DFT results

dissociation of adsorbed N₂O into adsorbed N₂ and O on Ru(0001) with 1.9 preadsorbed Cp ligands per nm², slab cell with a surface area of 1.59 nm²
functional: optB88-vdW//rev-vdW-DF2
remark: not checked against measurements
reaction energy at infinite separation of the adsorbed species: -2.75 eV

reaction Rh(CH2CHCHCH2)(Cp)* → Rh(CH2CHCHCH2)* + (Cp)* on Rh(100)
functional: RPBE//rev-vdW-DF2
remark: this method puts whole depositions too far uphill; an adsorbate's ring lies on the surface, and has nearly left its metal
reaction energy at infinite separation of the adsorbed species: -1.05 eV

F-terminated Si(110) (one F per surface Si atom), etch step (*Si)(*SiF)2SiF + H(g) → Si-H-Si, with the radical bridging the two atoms whose bond has parted (H• breaking the Si-Si chain bond), A_cell = 1.25 nm²
functional: rev-vdW-DF2//r2SCAN+rVV10
remark: not checked against measurements
ΔE_rxn from isolated reactants to product: -0.54 eV

surface reaction Ir(CF₃C(O)CC(CF₃)O)(CO)₂* = Ir(CO)₂* + CF₃C(O)CC(CF₃)O* at Ir(100)
functional: r2SCAN+rVV10//rev-vdW-DF2
remark: this method puts whole depositions too far uphill
reaction energy at infinite separation of the adsorbed species: -0.61 eV

reaction Hf(N(CH3)2)4(NH2)* → Hf(N(CH3)2)3(NH2)* + N(CH3)2* on Hf/N-terminated HfN(100)
functional: r2SCAN+rVV10//rev-vdW-DF2
remark: this method puts whole depositions too far uphill
reaction energy at infinite separation of the adsorbed species: -0.40 eV

splitting of adsorbed SiH₃Cl into adsorbed SiH₃ and one chlorine adatom on Si-terminated Mo₃Si(110) with silicon predeposited at an areal density of 8.9 atoms/nm², slab cell with a surface area of 1.35 nm²
functional: rev-vdW-DF2
remark: not checked against measurements
reaction energy at infinite separation of the adsorbed species: -0.83 eV

dissociation of adsorbed SiH₂I₂ into adsorbed SiH₂I and I on the Ni-covered, Si-terminated NiSi₂(111) surface (15.6 Ni nm⁻²), slab cell with a surface area of 1.15 nm²
functional: RPBE//rev-vdW-DF2
remark: not checked against measurements; an adsorbed state may be short-lived; it may split as it lands
reaction energy at infinite separation of the adsorbed species: -0.79 eV

reaction Si2Cl6* → 2 SiCl3* on Ni/Si-terminated NiSi(010) (axes b < a < c)
functional: r2SCAN+rVV10//rev-vdW-DF2
remark: not checked against measurements
reaction energy at infinite separation of the adsorbed species: -1.90 eV

TiSi₂(131) surface step Si₂Cl₆(ad) → SiCl₂SiCl₃(ad) + Cl(ad) (Strukturbericht C54, Si/Ti-terminated, cell edges a < b < c)
functional: rev-vdW-DF2
remark: not checked against measurements
reaction energy at infinite separation of the adsorbed species: -2.63 eV

Al(CH₃)₃* → Al(CH₃)₂* + CH₃* on Ta-precovered, Al-terminated Al₃Ta(110) (17.9 Ta/nm²), slab cell with a surface area of 1.4 nm²
functional: rev-vdW-DF2
remark: this method puts whole depositions too far uphill; an adsorbed state may be short-lived; it may split as it lands
reaction energy at infinite separation of the adsorbed species: -0.87 eV

otherwise unpassivated InN(10-10) surface, reaction OH* → O* + H* (decomposition of an adsorbed fragment; the group's H moves to a surface N atom that is three or more bonds from its site, and its O atom bonds to a surface In atom that is two bonds from its site) at two bonded surface atoms (In-OH and N-H), in-plane supercell area 1.61 nm²
functional: RPBE//r2SCAN+rVV10
remark: not checked against measurements
energy of the products relative to the reactants: 0.25 eV
E_rxn to the product, at the best site located: -0.11 eV

the reaction AlH2(N(CH3)3)* → AlH(N(CH3)3)* + H* on Pt(111)
functional: rev-vdW-DF2
remark: this method puts whole depositions too far uphill; a pose with a barely broken bond is lower
reaction energy at infinite separation of the adsorbed species: -3.42 eV

adsorbed CH₃NCH₂ → adsorbed CH₃NCH + adsorbed H on θ-CuAl₂(101) with Al/Cu termination
functional: r2SCAN+rVV10//rev-vdW-DF2
remark: not checked against measurements
reaction energy at infinite separation of the adsorbed species: 0.16 eV

reaction Ta(NH2)Cp(CO)2* → Ta(NH2)Cp(CO)* + CO* on N-terminated ε-TaN(10-11)
functional: r2SCAN+rVV10//rev-vdW-DF2
remark: this method puts whole depositions too far uphill
reaction energy at infinite separation of the adsorbed species: -0.55 eV

a-WO₃, reaction W-O + HCl → W-Cl + H-O of one molecule with one W-O bond, at one 1.7 Å bond picked for a low transition state, with the attacked W bonded to 5 O, and the leaving O to 1 W
functional: PBE0-D3(BJ) on r2SCAN+rVV10 geometries
remark: the same calculation in r2SCAN+rVV10 missed its lab check on reaction energies; a learned potential made the glass; other bonds change too; its cells are open ones, with large voids; the search is unsure in glasses with a metal; the attacked bond doesn't fully break
reaction energy ΔE referenced to the isolated molecule and the bare glass, negative if favorable: -0.78 eV

CH₃N(ads) → CH₃(ads) + N(ads) on Al-terminated Ni₂Al₃(10-11)
functional: r2SCAN+rVV10//rev-vdW-DF2
remark: not checked against measurements
reaction energy at infinite separation of the adsorbed species: -1.36 eV

fragmentation SiH₃CH₃(a) → CH₃(a) + SiH₃(a) on (210)-oriented HfSi with silicon termination (axis convention b < c < a)
functional: rev-vdW-DF2
remark: not checked against measurements
reaction energy at infinite separation of the adsorbed species: 0.50 eV

the reaction SiHCl2* → SiHCl* + Cl* on Si/Ti-terminated Ti5Si3(0001)
functional: RPBE//rev-vdW-DF2
remark: not checked against measurements; the program warned about an electronic state
reaction energy at infinite separation of the adsorbed species: -1.10 eV

non-crystalline SiC hydrogenated to 42 at.% H (cell formula Si₄₀C₄₄H₆₀), reaction Si-CH3 + HBr → Si-Br + CH4 of one molecule with one Si-CH3 bond, at one 1.89 Å Si–C bond chosen for a low-energy product, with the attacked Si bonded to 4 C and the leaving C bonded to 3 H and 1 Si at 104°, 109° and 122° to the bond
functional: rev-vdW-DF2 on r2SCAN+rVV10 geometries
remark: the same calculation in r2SCAN+rVV10 missed its lab check on reaction energies; the glass is a bond-switching model
reaction energy ΔE (from the isolated molecule and bare glass, byproduct released as gas, negative if favorable): -1.31 eV

otherwise H-passivated Si(001)-(2 × 1) surface, reaction Ge2H5* + H* → GeH2* + GeH4(g) (elimination from an adsorbed fragment; the group's GeH3 leaves with the other site's H, and its Ge atom bonds to that site) at the two atoms of one dimer (Ge-Ge2H5 and Ge-H), A_cell = 2.36 nm²
functional: RPBE//r2SCAN+rVV10
remark: not checked against measurements; other bonds change too
reaction energy ΔE with the products at infinite separation: 1.16 eV
ΔE_rxn to the adsorbed products, prior to product desorption: 1.36 eV
energy of desorption of the volatile reaction product: -0.19 eV

sphalerite-type ZnS(110), clean surface, etch step HF(g) → F (on 1 Zn) + H (on 1 S), with the surface's Zn-S parted (HF splitting its H-F bond, starting over Zn and S), 1.22 nm² slab cell
functional: ωB97M-V//r2SCAN+rVV10
remark: not checked against measurements; the product is barely a minimum
reaction energy referenced to the separated reactants: 0.43 eV

CO–O bond-breaking step CO₂* → CO* + O* on Al-terminated D023-ZrAl₃(110)
functional: r2SCAN+rVV10//rev-vdW-DF2
remark: not checked against measurements
reaction energy at infinite separation of the adsorbed species: -1.18 eV

GaAs (001) (clean, c(4x4) beta reconstruction), reaction NH2N(CH3)2(g) → NH2* + N(CH3)2* (dissociative adsorption) at the two atoms of one dimer (bare As and bare As), middle dimer of the dimer group, 1.28 nm² slab cell
functional: HSE06-D3(BJ)//r2SCAN+rVV10
remark: not checked against measurements; other bonds change too
energy of reaction, from isolated reactants to product: -0.10 eV

glassy SiO₂ of low density, reaction Si-O + HCl → Si-Cl + H-O of one molecule with one Si-O bond, for one representative 1.63 Å Si–O bond, attacked Si coordinated by 4 O, leaving O by 2 Si, Si–O–Si angle 127°
functional: PBE0-D3(BJ) on r2SCAN+rVV10 geometries
remark: the same calculation in r2SCAN+rVV10 missed its lab check on reaction energies; the glass is a bond-switching model
reaction energy ΔE referenced to the isolated molecule and the bare glass, negative if favorable: 1.02 eV